DFT-PBEsol run on rhombohedral Al2CuTi2 (R3m, No. 160), uniaxial ε_[0001] = +2%, ε_⊥ = 0 finished: electronic density of states near the Fermi level (within about 0.2 eV) = 0.852 states/eV per atom, strain energy per atom = 4.442 meV atom⁻¹, uniaxial stress (+ tensile, − compressive) = 4.529 GPa
vdW-DF-C09 run on TlGaSTe (P3m1), +2% biaxial strain in the (0001) plane finished: electronic density of states near the Fermi level (within about 0.2 eV) = 0.108 states/eV per atom, strain energy per atom = 3.814 meV atom⁻¹, average of the two in-plane principal stresses (tension taken as positive) = 1.105 GPa
OFR2 run on PbSiGe2 (Amm2), +0.8% uniaxial strain along [100] finished: electronic density of states near the Fermi level (within about 0.2 eV) = 0.070 states/eV per atom
DFT-PBEsol run on LiMnSb (P4/nmm) (remark: not the ground state) finished: electronic density of states near the Fermi level (within about 0.2 eV) = 0.694 states/eV per atom, DOS spin polarization near E_F = -24.82 %, largest local magnetic moment (spin contribution) = 3.570 Bohr magnetons, MCA energy (positive for easy-axis anisotropy) = 0.041 meV atom⁻¹, MAE per unit volume (positive for easy-axis anisotropy) = 0.316 MJ/m³, m_L (most magnetic element) = 0.048 Bohr magnetons
DFT (LDA) run on tetragonal Mo8Ni (I4/mmm, No. 139) finished: electronic density of states near the Fermi level (within about 0.2 eV) = 1.110 states/eV per atom
LAK run on trigonal ReMoTiSe6 (P3m1, No. 156) finished: electronic density of states near the Fermi level (within about 0.2 eV) = 0.305 states/eV per atom, largest local magnetic moment (spin contribution) = 1.077 Bohr magnetons
DFT-HSE06 run on trigonal TaSiAs (P3_112, No. 151) (remark: doubtful: the average over energy may be far from the value at the Fermi level itself, and can even change the other way) finished: electronic density of states near the Fermi level (within about 0.2 eV) = 0.367 states/eV per atom
DFT-r2SCAN run on rhombohedral CuAg6 (R-3, No. 148) finished: electronic density of states near the Fermi level (within about 0.2 eV) = 0.255 states/eV per atom, polycrystalline shear modulus in the Voigt-Reuss-Hill approximation = 28.02 GPa, Hill-averaged Young's modulus = 77.42 GPa, elastic constant C11 = 157.5 GPa, elastic constant C12 = 88.35 GPa, elastic constant C13 = 79.32 GPa
vdW-DF3-opt1 run on rhombohedral AgPd2RhMg4 (R-3m, No. 166) finished: electronic density of states near the Fermi level (within about 0.2 eV) = 0.416 states/eV per atom
DFT-r2SCAN run on rhombohedral FeHf2N (R-3m, No. 166) finished: electronic density of states near the Fermi level (within about 0.2 eV) = 0.480 states/eV per atom, avg. Fermi velocity v_F = 3.105 10⁵ m/s, DOS spin polarization near E_F = 40.28 %, largest local magnetic moment (spin contribution) = 2.071 Bohr magnetons
HSE12 run on AgPtCuAl5 (P4mm), +1.5% uniaxial strain along [001] finished: electronic density of states near the Fermi level (within about 0.2 eV) = 0.239 states/eV per atom
DFT (LDA) run on NiZn7 (Fm-3m) finished: electronic density of states near the Fermi level (within about 0.2 eV) = 0.271 states/eV per atom
DFT-PBEsol run on hexagonal Ir6Ge2Si (P-62m, No. 189) finished: electronic density of states near the Fermi level (within about 0.2 eV) = 0.626 states/eV per atom, elastic constant C11 = 338.6 GPa, elastic constant C12 = 356.2 GPa, elastic constant C13 = 187.4 GPa, elastic constant C33 = 502.4 GPa, elastic constant C44 = 104.0 GPa
rev-vdW-DF2 run on ReTiSe4, nanosheet finished: electronic density of states near the Fermi level (within about 0.2 eV) = 0.408 states/eV per atom
OFR2 run on tetragonal Cu2Co2MoTi3 (P4mm, No. 99) finished: electronic density of states near the Fermi level (within about 0.2 eV) = 0.583 states/eV per atom
DFT-r2SCAN run on monoclinic Cu5PtCo (Cm, No. 8), under biaxial strain of +2% in the (001) plane finished: electronic density of states near the Fermi level (within about 0.2 eV) = 0.553 states/eV per atom, DOS spin polarization near E_F = -47.47 %, largest local magnetic moment (spin contribution) = 1.961 Bohr magnetons